Calculated properties

The (101) surface of Cr2Co [I4/mmm] (9.4 Å film) was studied in optB88-vdW, where its work function φ equals 4.49 eV.